DFT results

When the (100) surface of tetragonal Ga1 La1 O4 Sr1 in I4mm, #107 (9.6 Å film) is calculated with GAM, the electron affinity χ is 1.8 eV.
We ran DFT-PBEsol on the (010) surface of orthorhombic C1 Li1 N1 S1 in Pnma, #62 (7.3 Å film) (remark: doubtful: the cells may differ in a second way, such as a distortion that only some of them made, so their differences needn't come from the stated change) and found that its electron affinity χ is 2.2 eV.
We ran WC on the (100) surface of Cs3AgF4 in Immm (6.0 Å film) and found that its electron affinity χ is 1.1 eV.
We ran HISS+SOC on a 2D sheet of orthorhombic As1 Br1 Cd1 Hg1 in Pmma, #51 (1 layer) and found that its electron affinity χ is 3.6 eV.
When the (10-10) surface of AlSiO3 in P-31m (8.2 Å film) is calculated with vdW-DF3-opt2, the electron affinity χ is 2.5 eV.
When the (110) surface of ZrTiO4 in I41md (9.4 Å film) is calculated with DFT (LDA), the electron affinity χ is 4.8 eV.
We ran HSEsol on a 2D sheet of Ca2 I6 Mn1 and found that its electron affinity χ is 2.9 eV.
When a 2D sheet of rhombohedral H1 Nb1 S2 in R3m, #160 (2 layers) is calculated with r²SCAN+D3(BJ), the electron affinity χ is 4.3 eV.
We ran SOGGA on the (100) surface of In2AlN2As in Imm2 (9.2 Å film) and found that its electron affinity χ is 4.6 eV.
When the (001) surface of cubic F3 Sn1 in Fm-3m, #225 (8.7 Å film) is calculated with DFT (r2SCAN), the electron affinity χ is 4.0 eV.
We ran rev-vdW-DF2 on a (11-20) surface slab of Pb1 Sn1 Te2 (about 9 Å thick ({110} on the underlying cubic axes), with Se for the outermost Te) and found that its electron affinity χ is 3.9 eV.
We ran DFT (LDA) on the (100) surface of InAl2NP2 in Imm2 (9.4 Å film) and found that its electron affinity χ is 4.4 eV.
When a 2D sheet of triclinic As1 S1 Si1 in P-1, #2 (4 layers) is calculated with revTPSS (remark: doubtful: the cell may not be fully relaxed), the electron affinity χ is 3.9 eV.
We ran DFT-PBEsol on the (100) surface of tetragonal Cs2 I4 Mg1 in I4/mmm, #139 (8.7 Å film) and found that its electron affinity χ is 2.6 eV.
When the (010) surface of orthorhombic O1 Zn1 in Pbca, #61 (9.6 Å film) is calculated with r²SCAN+D4, the electron affinity χ is 4.4 eV. Experiment gives O1 Zn1 (P63mc) an electron affinity of 4.3 eV (n-type).
We ran HISS on the (010) surface of monoclinic Hg1 Pb5 Te6 in C2/m, #12 (20.3 Å film) and found that its electron affinity χ is 4.4 eV.
We ran r²SCAN+D4 on the (100) surface of LiCl in P42/mnm (13.1 Å film) and found that its electron affinity χ is 1.3 eV.
We ran DFT-PBEsol on the (110) surface of monoclinic Bi2 Ca1 O4 in C2/m, #12 (13.3 Å film) and found that its electron affinity χ is 3.6 eV.
When the (100) surface of tetragonal Al1 Cu2 In1 S4 in I-42m, #121 (13.5 Å film) is calculated with DFT (r2SCAN), the electron affinity χ is 4.1 eV.
We ran r²SCAN+rVV10 on the (100) surface of BaCaSi in Pnma (4.2 Å film) and found that its electron affinity χ is 1.9 eV.
When the (001) surface of BaCuBSe3 in C2/m (14.1 Å film) is calculated with DFT (r2SCAN), the electron affinity χ is 3.4 eV.
When the (100) surface of Li2AcBS4 in I-42m (15.8 Å film) is calculated with MS0, the electron affinity χ is 3.8 eV.
When the (11-20) surface of hexagonal C1 S1 Sc1 Y1 in P63mc, #186 (5.3 Å film) is calculated with hybrid DFT (HSE06), the electron affinity χ is 2.8 eV.
When the (010) surface of monoclinic Al1 Ga4 P3 Sb2 in Cm, #8 (6.1 Å film) is calculated with HSEsol+SOC, the electron affinity χ is 4.8 eV.